{"compound": "tetragonal zinc tetracyanoplatinate", "space_group": "I-4m2", "method": "r²SCAN, of the electrons alone, at long wavelengths", "RI": 1.714, "birefringence magnitude": 0.227}
{"compound": "Pd8Pt11Zn5", "space_group": "P4/mmm", "method": "r²SCAN", "formation energy from the elements [eV per atom]": -0.3}
{"compound": "SrN2", "space_group": "I4/mmm", "method": "r²SCAN+rVV10", "formation energy from the elements [eV per atom]": -0.7}
{"compound": "tetragonal CoHoPd8", "space_group": "P4/m", "method": "a learned potential, quasi-harmonic to first order, on a structure that the potential relaxed and DFT didn't", "MLIP-predicted CLTE at T = 300 K, averaged over the three axes [10⁻⁶/K]": 12.2, "mean linear thermal expansion coefficient from 300 to 1000 K predicted by a machine-learning potential [10⁻⁶/K]": 12.6, "average Grüneisen parameter at 300 K from a machine-learning potential": 2.26, "(∂P/∂T)_V at 300 K from a machine-learned interatomic potential [MPa/K]": 5.89, "MLIP-predicted coefficient of thermal expansion αa at 300 K [10⁻⁶/K]": 11.0, "αb (300 K, MLIP) [10⁻⁶/K]": 11.0}
{"compound": "monoclinic AlO4W", "space_group": "C2/m", "system": "gap: HSE06, wavelength: 589, thickness: 500", "method": "r²SCAN with independent particles and HSE06's gap, at 589 nm", "refractive index n at 589 nm (below the direct band gap)": 2.43, "refractive-index anisotropy Δn at 589 nm (when below the direct energy gap)": 0.523}
{"compound": "tetragonal Al2S4Te", "space_group": "P42/mnm", "method": "r²SCAN+rVV10", "remark": "without LO-TO splitting", "highest phonon wavenumber at q = 0 (without LO–TO splitting) [cm-1]": 519}
{"compound": "monoclinic AsCu2S4Sb", "space_group": "P21/m", "method": "r²SCAN", "magnetization M [μ_B/atom]": 0.0}
{"compound": "hexagonal Cd2Y", "space_group": "P6/mmm", "method": "a learned potential, quasi-harmonic to first order, on a structure that the potential relaxed and DFT didn't", "MLIP-predicted CLTE at T = 300 K, averaged over the three axes [10⁻⁶/K]": 15.7, "average Grüneisen parameter at 300 K from a machine-learning potential": 1.66, "(∂P/∂T)_V at 300 K from a machine-learned interatomic potential [MPa/K]": 2.81, "MLIP-predicted coefficient of thermal expansion αa at 300 K [10⁻⁶/K]": 5.4, "αb (300 K, MLIP) [10⁻⁶/K]": 5.4, "thermal expansion coefficient along the c axis at 300 K from a machine-learned potential [10⁻⁶/K]": 36.3}